yttrium adatom on copper (100) by r²SCAN+rVV10 => shortest adatom–Cu bond length at the global-minimum site 2.68 Å, adatom height at the lowest-energy site, relative to the outermost atom of the clean surface 1.98 Å, Bader charge at the most stable site 1.38 e, magnitude of the adatom's Hirshfeld magnetic moment (spin only) at the lowest-energy site 0.00 Bohr magnetons